| Crystal | Space group | Case | Method | Remark | Result |
|---|---|---|---|---|---|
| amorphous HfO2 between TiN(001) electrodes | - | Ti atom (bonded to 5 N at 2.03 to 2.12 Å; 2.2 Å from the defect's centre; 2.1 Å into the electrode from the electrode's outer plane) at an N vacancy (4.2 Å into the electrode from the electrode's outer plane) in a stack | PBEsol ΔSCF on r2SCAN geometries | atoms' shifts narrowly missed their lab check; one small model of the interface; the stack has a lower, rebuilt form | Ti 2p core-level shift (CLS) referenced to the same atom in the defect-free cell -0.27 eV; Ti 2p initial-state shift referenced to the same atom without the defect -0.31 eV; core-hole screening contribution to the Ti 2p shift with respect to the same atom in the absence of the defect 0.04 eV |
| anatase TiO₂ | I4₁/amd | complex formed by a Mg atom occupying a Ti lattice site and a F atom occupying an O lattice site (Mg_Ti–F_O), charge -1, atom: Ti with 5 O at 1.83 to 2.03 Å and 1 F at 2.07 Å, 2.1 Å from the defect | PBEsol ΔSCF on r2SCAN geometries | such values missed their lab check, which had only other elements | Ti 2p core-level binding energy shift from the defect-free crystal -0.12 eV |